First-principles data

- tetragonal Rb₂AsF₅ (space group I4mm): PET-MAD-S 1.6 (machine-learned potential) (remark: without LO-TO splitting) highest Γ-point phonon frequency 601 cm-1
- tetragonal Ti₅Pt₃ (space group P4̄m2): rev-vdW-DF2 electronic DOS in a window of about ±0.2 eV centered on the Fermi energy 0.764 states/eV per atom
- tetragonal Ge₅C₃ (space group I4̄2m): DFT-r2SCAN electron effective mass 0.15 m_e
- monoclinic NiPtAu₂ (space group P2/m): DFT (LDA) theoretical band gap 0.00 eV